Simulation summary

Crystal	System	Method	Remark	¹⁷O C_Q [MHz]
a-InGaZnO4 obtained at a quenching rate of 3 K ps⁻¹	O atom (bonded to 2 In and 2 Zn at 2.04 to 2.22 Å), quenched structure 3, no defects	r2SCAN with semicore states	such values missed their lab check; a learned potential made the glass; the sign means little, as η is near 1	-1.65